Simulation summary

compound  space group  system  theory  relative energy taking the Cm atomic ordering with 47% unlike-species pairs as zero [meV per atom]
Mg2Zn2CdSe4Te  Cm  R3m order with 20% unlike pairs  PET-OMAD-S (machine-learned potential)  3.970